Simulation summary

PBEsol+DMFT predicts that B2 RhAl (space group Pm-3m) (-2% biaxial strain in the (111) plane) has a largest persistent d-electron local moment in the paramagnet of 0.038 μ_B, a largest unscreened (instantaneous) d-shell local moment of 1.113 μ_B and a QP mass enhancement of 1.065.
PET-OMAD-S (machine-learned potential) gives HgAsP (space group P3m1) a c44 of 9.25 GPa and a Poisson's ratio (Voigt–Reuss–Hill average) of 0.224.
r2SCAN gives Y4AsP2Se (space group P2/m) (under biaxial strain of +1.5% in the (001) plane, other dimensions fixed) a frequency of the lowest Γ-point optical mode (negative values denote imaginary frequencies) of 102.6 cm⁻¹.
SevenNet-0 (machine-learned potential) gives TaTiSb (space group I4/mmm) a volume of 19.7 A^3/atom.
HSE06 predicts that ordered GeS1.5Se0.5 (space group Pm) (remark: doubtful: it includes the strain energy of another functional's geometry) has a formation enthalpy of -0.19 eV atom⁻¹.
LDA predicts that Pt3HfS3Se5 (space group Pm) (remark: doubtful: it includes the strain energy of another functional's geometry) has a formation enthalpy of -0.65 eV atom⁻¹.
HSE06 gives NbAlPb2O6 (space group Fm-3m) a calculated E_gap of 3.61 eV.
HSE06+BSE predicts that BeCN2 (space group I-4m2) (-2% strain applied along the [001] axis) has a refractive index n at 589 nm with electron-hole interaction of 2.034.
PBEsol gives K2NaI3 (space group P-3m1) a static εr of 6.1.
rigid-ion Morse (force field) predicts that Al2SnO5 (space group Cmcm) has a VRH shear modulus G of 84.67 GPa, a VRH-averaged elastic modulus E of 221.1 GPa, a Poisson's ratio (Voigt–Reuss–Hill average) of 0.306, a polycrystalline longitudinal sound velocity of 7.893 km s⁻¹, a transverse sound velocity vt of the polycrystalline aggregate of 4.174 km s⁻¹ and a Debye temperature (elastic) of 628.6 K.
r²SCAN+D3(BJ)-ATM predicts that ZnSc2GeO6 (space group R3) ([11-20], [1-100] shear strain component = +3.6%) has a calculated E_gap of 4.11 eV.
PBEsol predicts that Ir2Zr2Ca (space group I4/mmm) (-1.5% equibiaxial strain in (001)) has a calculated E_gap of 0.00 eV.
MACE-MPA-0 (machine-learned potential) gives Ni2Rh3Ti3B (space group P-62m) a K0 of 198 GPa.
r2SCAN gives Nb2InLuO8 (space group Cm) a frequency of the lowest Γ-point optical mode (negative values denote imaginary frequencies) of 62.42 cm⁻¹, an average high-frequency dielectric constant of 4.124 and a mean long-wavelength refractive index of 2.031.
r2SCAN predicts that GaZnAgTi (space group P4mm) has a volume of 15.6 A^3/atom.
LDA gives anhydrite (calcium sulphate) a calculated direct gap Eg,dir of 6.449 eV.